Calculated properties

When KCu2SiSe4 (space group I-42m) is calculated with r²SCAN+rVV10, the modulus of elasticity in shear is 18 GPa and the modulus of elasticity in tension is 48 GPa.

We ran r²SCAN+rVV10 on B2SO6 (space group P2_1/c) and found that its modulus of elasticity in shear is 20 GPa and its modulus of elasticity in tension is 46 GPa.

We ran LDA on TaGeAs (space group P4/nmm) and found that its modulus of elasticity in shear is 105 GPa and its modulus of elasticity in tension is 262 GPa.

When ScPtAl (space group Pnma) is calculated with r²SCAN, the modulus of elasticity in shear is 36 GPa and the modulus of elasticity in tension is 100 GPa.

When Ga2Al4CrV4SiO24 (space group P1) is calculated with r²SCAN, the modulus of elasticity in shear is 53 GPa and the modulus of elasticity in tension is 135 GPa.

When CuTiRuO6 (space group Pna21) is calculated with r²SCAN, the modulus of elasticity in shear is 93 GPa and the modulus of elasticity in tension is 240 GPa.

When Cu2HgSiSe4 (space group I-42m) is calculated with r²SCAN, the modulus of elasticity in shear is 26 GPa and the modulus of elasticity in tension is 68 GPa.

When ScVC (space group C2/m) is calculated with r²SCAN, the modulus of elasticity in shear is 55 GPa and the modulus of elasticity in tension is 141 GPa.